[HISS] PuB6 (plutonium hexaboride) (#123): net magnetization = 0.00 μB/atom
[r2SCAN] Zn6Hg2S6TeSe (#44), under biaxial strain of -1.6% in the (001) plane: hole effective mass mh* harmonically averaged over directions = 0.292 m0, strain energy Es = 2.792 meV atom⁻¹, average in-plane stress (σxx + σyy)/2 (tensile > 0) = -1.214 GPa
[PBEsol] FeNi4Zn2Sn (P4/mmm) (remark: not the ground state): lowest q = 0 optical phonon frequency ν_opt (minus sign if imaginary) = 102.9 cm^-1
[LDA] Hf-Zr-In compound HfZr2In (#123): formation energy per atom = -0.30 eV/atom
[r2SCAN] Ta-W-Mn compound Ta5WMn4 (#123), under 3 GPa: lattice parameter a = 3.069 Å, lattice constant c = 15.45 Å, calculated density = 14.94 g/cc, mean nearest-neighbor separation = 2.654 Å, smallest first-neighbour distance of manganese = 2.642 Å, maximum distance from Mn to its first-shell neighbors = 2.649 Å
[LDA] Al4PAsSb2 (#8): calculated VBM–CBM gap = 0.84 eV
[MACE-MPA-0 (machine-learned potential)] ferberite (ferrous tungstate) (#13), under biaxial strain of +2.25% in the (001) plane: strain energy Es = 6.923 meV atom⁻¹, average in-plane stress (σxx + σyy)/2 (tensile > 0) = 3.986 GPa
[PBEsol] NbIrSi (niobium iridium silicide) (#74): formation energy per atom = -0.72 eV/atom
[MACE-MPA-0 (machine-learned potential)] MgIr2S6 (magnesium iridium sulfide) (#65): volume per atom = 19.1 A^3/atom
[MS2] Ta-Cu compound TaCu2 (#139): volume per atom = 13.3 A^3/atom
[rSCAN] SrNi2O6 (P-31m) (remark: doubtful: it includes the strain energy of another functional's geometry): formation energy per atom = -1.18 eV/atom
[r2SCAN] NbSi5CGe5 (#156): volume per atom = 19.9 A^3/atom
[MS2] SbGaO2Se (P4mm), -0.75% biaxial strain in the (001) plane: volume per atom = 16.2 A^3/atom
[HSE06] Ga4NP2As (P3m1), P3m1 order with 30% unlike pairs (remark: doubtful: it includes the strain energy of another functional's geometry): energy per atom referenced to the P3m1-ordered phase with 20% unlike pairs = -1.009 meV atom⁻¹
[TM] WTi2O6 (tungsten titanium oxide) (#162): reflectivity R(λ = 589 nm) = 4.206 %, optical constant n at 589 nm = 1.420, absorption index k at 589 nm = 0.270, optical constant n at 193 nm = 1.751, absorption index k at 193 nm = 0.966
[MGGAC] Zr-Au-Cu-In compound ZrAuCuIn (#216): density of states within about 0.2 eV of the Fermi energy = 0.362 states/eV per atom